First-principles data

Calculations on a slab model of the cubic ZrO$_{2}$ (100) surface (Fm-3m, free-standing, 5 cation layers) (both faces clean, not allowed to lower its symmetry) with r2SCAN+rVV10 (remark: not checked against measurements; keeps its phase only while its symmetry is held; the k-mesh can miss a band edge) yield an electron affinity (from the bulk band edge, mean of both faces) of 4.06 eV.
Calculations on a slab model of the orthorhombic Pbcn Hf$_{0.5}$Zr$_{0.5}$O$_{2}$ (100) surface (free-standing, 6 cation layers) (4.9 x 5.7 x 5.2 Å reference cell for hkl, interleaved Hf and Zr planes, uncovered surfaces) with one-shot HSE06 on r2SCAN+rVV10 orbitals and geometries (remark: not checked against measurements; the k-mesh can miss a band edge) yield an electron affinity (from the bulk band edge, mean of both faces) of 2.28 eV.
Calculations on a substrate-free HfO$_{2}$ film 7 cation layers thick, cut parallel to the (110) plane of the tetragonal P42/nmc crystal (clean slab with symmetry constraints, indexed to a 3.6 × 3.6 × 5.2 Å bulk cell) with HSE06 on r2SCAN+rVV10 geometries (remark: not checked against measurements; keeps its phase only while its symmetry is held; the k-mesh can miss a band edge) yield an electron affinity (from the bulk band edge, mean of both faces) of 2.82 eV.